First-principles data

Within transition-state theory on rev-vdW-DF2//r2SCAN+rVV10, the reaction AlH3(NMe3) → AlH3* + NMe3* (AlH3(NMe3) = trihydrido(trimethylamine)aluminium) at a full inhibitor layer of aniline (bound by aniline → C6H6N* + ½ H2; 4.5 per nm²) on bare TiN(100) slab (1.78 nm² cell, gas at 10 Pa) (remark: not checked against measurements; a by-product's leaving isn't counted; a higher saddle may lie on the way; from a constrained structure, not a true saddle; its electronic state is in doubt; other bonds change too; the inhibitors move aside, over an unknown barrier; the product can fall back, so it assumes a further step that takes 1 s; with estimated vibrations) is found to have a log10 of the net rate per site in s⁻¹, ignoring competing reactions (150 °C) of -28.2, a log10 of the net rate per site in s⁻¹, ignoring competing reactions (250 °C) of -22.8 and a log10 of the net rate per site in s⁻¹, ignoring competing reactions (350 °C) of -20.9.

The reaction MoO2Cl2 → MoOCl2* + O* on H/Si(100)-(2×1) at one H per dimer atom (1.18 nm² cell, gas at 10 Pa) was studied in transition-state theory on r2SCAN+rVV10 (remark: this method missed its lab check on sticking probabilities; a lower, reacted state exists; a spin crossing wasn't calculated; a structure isn't fully relaxed; the path was followed in a higher electronic state; with estimated vibrations), where its log10 of the prefactor of the reaction from the adsorbed state in s⁻¹ (250 °C) equals 12.4 and its log10 of the rate constant of the reaction from the adsorbed state in s⁻¹ (250 °C) equals 1.7.